Simulation summary

Calculations on a Co interstitial in monoclinic HfO2 (net spin moment: 2 μB for charge +1, 1 μB for charge 0, metastable defect configuration for charge +1) with r2SCAN meta-GGA (remark: the host also self-traps holes; from an extrapolated curve; such barriers missed their lab check, and real ones can be far lower) yield a classical hole-capture energy barrier from the crossing of the configuration-coordinate curves, initial charge 0 of 2.00 eV.

With LAK on r2SCAN geometries, we obtain for a Zn atom (bonded to 4 O; 3.34 Å from the defect) at interstitial H (charge -1; as a hydroxyl; nearest metals Zn at 2.3 Å, Zn at 2.3 Å, Ga at 2.5 Å, Ga at 2.8 Å and In at 3.0 Å) in amorphous InGaZnO_x (In/Ga/Zn molar ratio 1/1/2) (remark: such values missed their lab check; a learned potential made the glass; metals trap two of the electrons, and in HSE06 such forms are almost never as stable as charge +1) a ⁶⁷Zn quadrupole coupling constant (C_Q) of 33.6 MHz.

Calculations on the surface reaction Al(CH3)BrCl_ads → AlBrCl_ads + CH3_ads at the Al/Sc-terminated (111) surface of Al3Sc with rev-vdW-DF2 yield an Al–C distance in the transition state, breaking bond of 2.40 angstrom, a ν_imag of the transition state (magnitude, slab frozen) of 156 1/cm, a Bader charge on the adsorbate in the transition state (net) of -1.21 e and a ZPVE correction to the forward barrier height of -0.03 eV.

With r2SCAN+rVV10 on rescaled rev-vdW-DF2 geometries, we obtain for subsurface interstitial F under the Si-terminated Mo3Si(110) surface (1.5 F atoms/nm², most stable site up to 2.15 Å deep) (remark: the same calculation in rev-vdW-DF2 missed its lab check on pure metals) a reaction energy for HF(g) → F(absorbed) + ½ H2(g) (negative if exothermic) of 4.20 eV and a relative energy vs. surface F of 5.42 eV.

Calculations on the gas-phase reaction SnH3Me → SnH3 + Me with a collision-limit estimate on PBE0-D3(BJ) (remark: not checked against measurements) yield a log₁₀ of the upper-bound high-pressure-limit rate coefficient in s⁻¹ at 200 °C of -13.1, a log₁₀ of the upper-bound high-pressure-limit rate coefficient in s⁻¹ at 300 °C of -7.7 and a log₁₀ of the upper-bound high-pressure-limit rate coefficient in s⁻¹ at 400 °C of -3.9.

Calculations on an adlayer of RuCp on Al-terminated RuAl(100) (A = 1.07 nm²) with rev-vdW-DF2 yield a work function Φ at 0.9 nm⁻² of 3.57 eV, a q_Bader per adsorbate (average, 0.9 nm⁻²) of -1.83 e, a work function Φ at 1.9 nm⁻² of 3.73 eV, a q_Bader per adsorbate (average, 1.9 nm⁻²) of -1.81 e, a work function Φ at 2.8 nm⁻² of 3.86 eV and a q_Bader per adsorbate (average, 2.8 nm⁻²) of -1.76 e.

With r2SCAN+rVV10, we obtain for the reaction BuSH → SBu* + H* (by S-H scission, opening one of the surface's Si-O bonds; BuSH = butanethiol) on α-cristobalite SiO2(101) slab with 4.9 Si-H terminations per nm² of surface (supercell area of 1.63 nm²) a H-O distance of the bond formed in the reaction, in the product geometry of 0.96 angstrom and a S-Si distance of the bond formed in the reaction, in the product geometry of 2.13 angstrom.

Calculations on Ti at the Si position in α-Si3N4 (Wyckoff position 6c, coordinated by 4 N at an average distance of 1.74 Å) with DD-RSH-CAM (remark: this method missed its lab check on levels) yield a luminescence band width at 300 K for capture of a hole by the defect with charge -1 of 0.71 eV.

With ωB97M-V/SMD//B3LYP-D4, we obtain for NH2O⁻-induced splitting of GeH2(SiH3)-SiH3 (SiGe model cluster) at its Ge–Si bond under aqueous conditions (1 M etchant, +3 explicit H2O, direct reaction, no adduct formed) (remark: this method missed its lab check) an Eel(reactant complex) − Eel(separated reactants) of -24.0 kJ mol⁻¹, a relative electronic energy of the bond-cleaved intermediate with a new group on the central atom (separated reactants as zero) of 52.9 kJ mol⁻¹, an electronic energy of the second transition state relative to the separated reactants (Ge-O forms and H transfer) of 84.4 kJ/mol and an electronic energy of the post-reactive complex measured from the reactants at infinite separation of -29.2 kJ mol⁻¹.

Calculations on an O atom (bonded to 1 In, 1 Ga and 2 Zn at 1.86 to 2.29 Å) in a-InGaZnO4 at a low density of 5.53 g/cm³ (melt-quench model no. 5, without defects) with r2SCAN with semicore states (remark: such values missed their lab check; a learned potential made the glass) yield a ¹⁷O quadrupole coupling C_Q (eQV_zz/h) of -3.15 MHz.

Calculations on interstitial Cu at the 90° Shockley partial in Si (Fd-3m) (Burgers vector 1/6⟨112⟩, line along ⟨110⟩, glide plane (111), core structure: glide set, with the single-period reconstruction, one defect per 15.4 Å of line) with HSE06 on r2SCAN geometries (remark: the same calculation in r2SCAN missed its lab check; the clean core has a lower form, which was corrected for) yield a binding energy to the dislocation in charge state +1 (positive = attractive) of 0.39 eV, a binding energy to the dislocation in charge state 0 (positive = attractive) of 0.76 eV and a binding energy to the dislocation in charge state -1 (positive = attractive) of 1.04 eV.

Calculations on a neutral Sn atom interacting with a neutral Ba atom in vacuum (lowest electronic state found, interaction energy divided by the bare nuclear Coulomb repulsion) with scalar-relativistic r2SCAN (remark: not checked against measurements) yield a Coulomb screening function at an internuclear distance of 0.8 Å of 0.0153, a Coulomb screening function at an internuclear distance of 0.9 Å of 0.0109, a Coulomb screening function at an internuclear distance of 1 Å of 0.00780, a Coulomb screening function at an internuclear distance of 1.1 Å of 0.00565, a Coulomb screening function at an internuclear distance of 1.2 Å of 0.00417 and a Coulomb screening function at an internuclear distance of 1.3 Å of 0.00313.

Calculations on F-doped Pd(100) (one substitutional dopant, site 3.9 Å below the surface) with rev-vdW-DF2 (remark: this method missed its lab check on pure metals) yield a substitution energy ΔE_sub (F source: HF gas minus 0.5 H2, Pd sink: solid Pd) of 2.64 eV.

Calculations on interstitial H next to interstitial H in hexagonal La2O3 (P-3m1) (charge +2, at a 4-fold site of O, C1 but nearly Cs symmetry, atom: the other of the defect's two H, with 1 O and 3 La as neighbours) with r2SCAN meta-GGA yield a H···O distance to the nearest acceptor that the O–H bond points toward of 1.69 angstrom, an oxygen–oxygen distance from the donor to the closest acceptor that its O–H bond points towards of 2.68 angstrom and a ∠O–H···O (nearest acceptor faced by O–H) of 175 degrees.

Calculations on an O atom (bonded to 4 In; 2.62 Å from the defect) at an O vacancy (charge 0; the missing O was bonded to 4 In; nearest metals In at 1.5 Å, In at 2.1 Å, In at 2.2 Å, In at 2.6 Å and Zn at 3.7 Å) in amorphous InGaZnO_x (In/Ga/Zn molar ratio 5/1/6) with r2SCAN meta-GGA (remark: such values missed their lab check; a learned potential made the glass) yield a ¹⁷O quadrupole coupling C_Q (eQV_zz/h) of 2.93 MHz and a η (EFG) of 0.78.

With r2SCAN+rVV10//rev-vdW-DF2, we obtain for copper oxide (Cu4O3) (Fddd) (remark: not checked against measurements; open d shells are described poorly without a U) an enthalpy of formation at 298 K from solid Cu and O2 gas at 1 bar (harmonic approximation) of -0.662 eV atom⁻¹.